DFT results

harmonic transition-state theory on RPBE//rev-vdW-DF2 gives the reaction Ir(MeCp)(cod)* → Ir(cod)* + (MeCp)* on Ir(100) (cod: 1,5-cyclooctadiene) (remark: the path may rise further; only an estimate, as no saddle converged) a log10 of the forward rate constant in s⁻¹ at 200 °C of 10.6, a log10 of the forward rate constant in s⁻¹ at 300 °C of 11.0, a log10 of the forward rate constant in s⁻¹ at 400 °C of 11.2, a 300 °C reverse rate constant per site at unit coverages, log10(k/s⁻¹) of -18.1 and a log₁₀ of the surface reaction probability per collision from the gas phase at 300 °C of -8.0.
r2SCAN+rVV10 predicts that the reaction O-H* + In(acac)3 → O-In(acac)2* + Hacac (first ligand exchange) on hydroxylated β-Ga2O3(010), with 5.8 terminal OH and 5.8 bridging OH per nm² (1.37 nm² cell) has a length of the newly formed In-O bond in the product of 2.19 Å.